According to r2SCAN, rhombohedral ZnRh3Sr2 (R-3m, no. 166) has a lattice parameter a of 5.586 Å and a c of 12.76 Å. According to r2SCAN, W-site Zr in trigonal WNb5C3 (P3m1, no. 156) (substituted fraction x = 1/4) has a lattice parameter a of 3.128 Å, a c of 14.86 Å, a mean dopant–neighbour distance over the 3 closest atoms of 2.258 Å and a volumetric strain based on volume per atom of 1.216 %. According to r2SCAN, Te-site Se (next to 3 Ca and 3 La) in hexagonal La3CaTe4 (P63/mmc, no. 194) (3.12% Se-doped) has a lattice parameter a of 4.517 Å, a c of 30.69 Å, a mean dopant–neighbour distance over the 6 closest atoms of 3.134 Å and a volumetric strain based on volume per atom of -0.521 %. According to r²SCAN+D3(BJ), trigonal Zr2Hf2SSe7 (P3m1, no. 156) has a lattice parameter a of 3.755 Å and a c of 24.59 Å.